{"formula": "CH₃OH on Br-precovered Mo(110) (6.2 Br/nm²)", "case": "supercell area of 1.12 nm²", "xc": "rev-vdW-DF2", "remark": "this method missed its lab check on clean surfaces", "adsorbate binding energy (negative = attractive) [eV]": -0.82, "change in adsorption energy relative to the clean surface (positive = weaker binding) [eV]": 0.02}
{"formula": "MeNH2 adsorbed on α-cristobalite SiO2(101) with 2.4 OSiMe3 and 2.4 OH per nm²", "case": "not dissociated, surface concentration 0.61E14 cm-2", "xc": "RPA@PBEsol//r2SCAN+rVV10", "remark": "not checked against measurements; distant slab atoms move, so it may depend on the cell's size; one of several forms of this termination", "electronic adsorption energy ΔE_ads, exothermic negative [eV]": -0.63}
{"formula": "NH₃ adsorbed on bare W-terminated WC(0001)", "case": "not dissociated, surface concentration 1.14E14 cm-2", "xc": "rev-vdW-DF2", "remark": "the same calculation in r2SCAN+rVV10 missed its lab check", "electronic adsorption energy ΔE_ads, exothermic negative [eV]": -1.25}
{"formula": "COS adsorbed on bare monoclinic HfO2(-111)", "case": "coverage 0.76 per nm², intact", "xc": "HSE06-D3//r2SCAN+rVV10", "remark": "not checked against measurements", "electronic adsorption energy ΔE_ads, exothermic negative [eV]": -1.58}
{"formula": "HF on F-precovered Ir(211) (14.6 F/nm²)", "case": "supercell area of 1.09 nm²", "xc": "rev-vdW-DF2", "remark": "this method missed its lab check on clean surfaces; an adsorbed state may be short-lived; the layer has a lower arrangement that the search missed", "adsorbate binding energy (negative = attractive) [eV]": -0.22, "change in adsorption energy relative to the clean surface (positive = weaker binding) [eV]": 0.05}
{"formula": "SiMe2Cl2 adsorbed on β-Si3N4(0001) with 6.0 NH2 and 6.0 NH per nm²", "case": "not dissociated, surface concentration 0.67E14 cm-2", "xc": "rev-vdW-DF2//r2SCAN+rVV10", "remark": "not checked against measurements", "electronic adsorption energy ΔE_ads, exothermic negative [eV]": -0.40}
{"formula": "MoF₆ adsorption complex on clean Rh(111)", "case": "not dissociated, surface concentration 1.01E14 cm-2", "xc": "rev-vdW-DF2", "remark": "the same calculation in r2SCAN+rVV10 missed its lab check", "electronic adsorption energy ΔE_ads, exothermic negative [eV]": -0.69}
{"formula": "Al(EtCp)Cl2 adsorbed on Al/Co-terminated CoAl(110)", "xc": "optB88-vdW//rev-vdW-DF2", "remark": "the same calculation in rev-vdW-DF2 missed its lab check", "adsorbate binding energy (negative = attractive) [eV]": -3.06, "formation energy referenced to solid Al and gas-phase CH₄, HCl and H₂ [eV]": 1.42}